DFT results

| formula | space group | system | theory | remark | stored defect energy after relaxation [eV] |
|---|---|---|---|---|---|
| AlN | P63mc | recoiling N atom, wurtzite structure, bonded to 4 Al, 192-atom cell at 0 K, kicked along [-1 0.57 0.43 0.55], 33° from pointing at a bonded neighbour, on a line that passes 1.0 Å from the Al atom 1.6 Å ahead, one trajectory after a recoil of 20.6 eV | RPBE on r2SCAN geometries | not checked against measurements | 9.15 |
| aluminum oxide (Al2O3) | - | O primary knock-on atom (PKA), corundum-type, single 22.6 eV recoil event in a cell of 190 atoms at 0 K, primary knock-on atom bonded to 4 Al, launched ~3° off [-1010] and 48° off the vector to a bonded neighbour, aimed to miss the O atom 2.5 Å ahead by 0.1 Å | PBEsol on r2SCAN geometries | not checked against measurements | 10.54 |
| MgO | Fm-3m | recoiling O atom, bonded to 6 Mg, 184-atom cell at 0 K, kicked about 3° off [211], 33° from pointing at a bonded neighbour, on a line that passes 1.1 Å from the Mg atom 1.8 Å ahead, one trajectory after a recoil of 74 eV | HSE06 on r2SCAN geometries | not checked against measurements | 9.68 |
| cubic germanium (Ge) | No. 227 | Ge primary knock-on atom (PKA), 144-atom simulation box at 0 K, one trajectory at recoil energy 51.4 eV, 4 bonded Ge neighbours, knock-on along [-0.04 -0.73 1] at 35° to the direction towards one of them, Ge atom 4.0 Å forward along the recoil axis and 0.6 Å off it | r²SCAN | not checked against measurements | 6.24 |